{"compound": "ordered Sn0.5Ge0.5Te", "space_group": "P4/mmm", "method": "LDA", "energy relative to the R-3m order [meV/atom]": 24.93}
{"compound": "ordered Mg0.5Zn0.5Se", "space_group": "Imma", "method": "LDA", "energy relative to the R-3m order [meV/atom]": -4.982}
{"compound": "BiKS2", "space_group": "R-3m", "system": "P2/m order with 50% unlike pairs", "method": "revPBE", "energy relative to the R-3m order [meV/atom]": 0.000}
{"compound": "HfWC2", "space_group": "Fd-3m", "method": "PET-OMAD-S (machine-learned potential)", "energy relative to the R-3m order [meV/atom]": -0.666}
{"compound": "VNbC2", "space_group": "Fd-3m", "method": "GGA-PBE", "remark": "doubtful: it includes the strain energy of another functional's geometry", "energy relative to the R-3m order [meV/atom]": 0.555}
{"compound": "L10 CoNi", "space_group": "P4/mmm", "method": "LDA", "remark": "doubtful: it includes the strain energy of another functional's geometry", "energy relative to the R-3m order [meV/atom]": 0.386}
{"compound": "PdPt", "space_group": "Fd-3m", "method": "WC", "remark": "doubtful: it includes the strain energy of another functional's geometry", "energy relative to the R-3m order [meV/atom]": 0.967}
{"compound": "ordered AgCl0.5Br0.5", "space_group": "Fd-3m", "method": "GGA-PBE", "energy relative to the R-3m order [meV/atom]": 0.025}